Computed values

We ran r2SCAN+rVV10 with HSE06 band edges on the Sb vacancy (VSb) in stibnite Sb2S3 (Pnma, #62) (4c site (0.03, 0.25, 0.17)) (remark: further charges may be stable) and found that its zero phonon line (electron capture at charge +3) is 1.58 eV and its relaxation energy (electron capture at charge +3) is 1.23 eV. We ran hybrid DFT (HSE06) on a Li dopant on a Mg site (LiMg) in Cs4Mg3H10 (Cmce, #64) (4a (0, 0, 0)) and found that its transition level above valence band (+1/-1) is 2.15 eV and its transition level below conduction band (+1/-1) is 2.12 eV.